MoWO6, nanosheet by r²SCAN → hole effective mass mh* harmonically averaged over directions 1.167 m_e
Re2SeTe3 in #11 by DFT-LDA (remark: doubtful: it includes the strain energy of another functional's geometry) → enthalpy of formation -0.1 eV per atom
AlCuAg in #12, -1.5% (001) biaxial strain by EAM (force field) (remark: doubtful: it relaxed to a cell whose proportions differ from the given one's by over 8%) → E(ε) − E(0) 3.194 meV per atom, mean biaxial stress (tension positive) -2.207 GPa
SnGeSi2O8 in #5 by GGA-PBEsol → V/N 15 Å^3/atom
AuAgTi6 in #139 by EAM (force field) → V/N 18 Å^3/atom
Ge2SiN4 in #9 by GGA-PBEsol (remark: doubtful) → enthalpy of formation -0.5 eV per atom
TiSSe in P3m1 by PBE+D3(BJ) → V/N 19 Å^3/atom
Sn5Si3 in #156, +1.5% (0001) biaxial strain by GFN1-xTB (tight binding) → V/N 30 Å^3/atom
ZnO in P42/mnm by SevenNet-l3i5+D3(BJ) (machine-learned potential) → enthalpy of formation -1.4 eV per atom; vs measured: ZnO (hexagonal, P63mc): formation enthalpy -350.5 kJ/mol (298 K)
VMgB3O7 in #67 by PBE+U → largest atomic spin magnetic moment 1.910 μ_B
SnNb3S8, nanosheet by DFT-LDA → density of states N(E) averaged over approximately EF ± 0.2 eV 0.478 states/eV per atom
Al2PAs in #31 by SCAN → calculated min. direct gap 2.004 eV